Computed values

## cubic double perovskite Sr$_2$MgWO$_6$, (001) biaxial strain, ε = +2.4%
r2SCAN results
computed bandgap energy: 3.11 eV
expt.: unstrained Sr2MgWO6 (I4/m): optical gap = 3.6 eV (onset of absorption, approximate)

## BiAs$_3$Se$_2$Te$_4$ [Imm2, orthorhombic], fixed BiSb$_3$Se$_2$Te$_4$ cell
PBEsol results
computed bandgap energy: 0.00 eV

## Sn2ZrTiO6 [Pmm2]
PBE results
computed bandgap energy: 1.52 eV

## NbMoSSe$_3$ [P3m1, trigonal], (0001) biaxial strain, ε = +0.5%
rev-vdW-DF2 results
computed bandgap energy: 0.00 eV

## CsCaH3 [Pm-3m]
PBEsol results
computed bandgap energy: 2.88 eV

## anatase-type ZrO$_2$, -2.25% uniaxial deformation along [001]
GW (G0W0@PBEsol) results
computed bandgap energy: 5.63 eV
expt.: unstrained ZrO2 (phase not stated): band gap = 5.83 eV

## ordered Al$_{0.25}$In$_{0.75}$As [P$\bar{4}$3m, cubic]
PBEsol results
remark: doubtful: the gap is so narrow that the bands may be crossed or inverted
computed bandgap energy: 0.03 eV

## NaAuBr3 [C2/m]
HSE06 results
computed bandgap energy: 0.85 eV

## LiBiTi$_2$O$_6$ [Pmm2, orthorhombic]
PBEsol results
computed bandgap energy: 2.64 eV

## Cd$_3$SnTe$_4$ [R3m, rhombohedral], fixed SnGe$_3$Te$_4$ cell
LDA results
computed bandgap energy: 0.00 eV

## B2NP [P-6m2]
HSEsol results
computed bandgap energy: 0.76 eV

## ordered ZnS$_{0.5}$Se$_{0.5}$ [P3m1, trigonal], -2.25% uniaxial deformation along [0001]
GW (G0W0@PBEsol) results
computed bandgap energy: 2.73 eV

## delta-HAlO$_2$ [Pmn2$_1$, orthorhombic], at 10 GPa
PBE+D3(BJ) results
computed bandgap energy: 6.37 eV

## Ru$_3$IrO$_8$ [P2/m, monoclinic]
PBE results
computed bandgap energy: 0.00 eV

## MnFe [P4/mmm], -1.5% biaxial strain in the (100) plane
PBEsol results
remark: doubtful
computed bandgap energy: 0.00 eV

## BaSrHfSnO$_6$ [Pmmm, orthorhombic]
HSE06@PBE results
computed bandgap energy: 5.29 eV

## wurtzite AlSb
GW (G0W0@PBEsol) results
computed bandgap energy: 1.64 eV
expt.: AlSb (phase not stated): band gap = 1.65 eV (77 K, indirect)

## ordered Ga$_{0.125}$Al$_{0.875}$As$_{0.5}$Sb$_{0.5}$ [Cm, monoclinic]
PBEsol results
computed bandgap energy: 0.43 eV

## beta-Si$_3$N$_4$
rSCAN results
computed bandgap energy: 4.98 eV
expt.: Si3N4 (amorphous): band gap = 5.0 eV (stoichiometric)

## As2Sb2Se3Te3 [Cm]
r²SCAN+D3(BJ) results
computed bandgap energy: 0.22 eV

## ordered Mg$_{0.75}$Zn$_{0.25}$O [Pm$\bar{3}$m, cubic]
GW (G0W0@PBE) results
computed bandgap energy: 4.46 eV

## Si$_5$C$_3$Ge$_2$ [I$\bar{4}$m2, tetragonal], (001) biaxial strain, ε = +1.6%
PBE results
computed bandgap energy: 0.00 eV

## HfWN$_2$ [P$\bar{3}$m1, trigonal], (10$\bar{1}$0) biaxial strain, ε = +1%
BLYP results
computed bandgap energy: 0.00 eV

## ordered InAs$_{0.75}$Sb$_{0.25}$ [Cm, monoclinic]
LDA results
computed bandgap energy: 0.00 eV